Q: What does r²SCAN give for La6CN3F2 (space group No. 12)?
A: The shear modulus is 53.2 GPa, the Young's modulus is 136 GPa, the Poisson ratio is 0.28, the density is 6.83 g/cm³, the hydrostatic bulk modulus is 101 GPa and the universal anisotropy index is 0.34.

Q: What does r²SCAN give for Al5Mn (space group No. 51)?
A: The formation energy is -0.07 eV per atom.